crystal; symmetry; system; theory; remark; formation energy with Fermi level in mid gap [eV]
ZrSiO4; I41/amd, No. 141; O_i defect, in the growth regime where the defect forms most readily; r²SCAN with HSE06 band edges; further charges may be stable; 3.39
orthorhombic Ba2SiO4; -; F_O defect, 4c site (0.19, 0.25, 0.43), most favorable growth conditions for this defect; r²SCAN with HSE06 band edges; -; 0.40